DFT results

r2SCAN+rVV10 gives Bi<sub>4</sub>Y<sub>5</sub>Te in #87 an elastic tensor component C<sub>16</sub> of 19.4 GPa.
DFT (r2SCAN) gives Sn<sub>4</sub>CuRh in #141 an average interband dielectric loss factor ε″ over the 800–2500 nm band of 39.